[HSE06] rutile SnO2 (P4_2/mnm), substitutional N on the O site, charge +2, spin 1/2, about C1 symmetry, nucleus: Sn with 6 O at 2.01 to 2.20 Å, 2.93 Å from the atom with the most spin (remark: this charge is never the stable one; the isotropic part lacks core polarization): isotropic ¹¹⁹Sn hyperfine coupling a = -191 MHz, axial ¹¹⁹Sn hyperfine coupling b (A∥ = a + 2b) = -17.6 MHz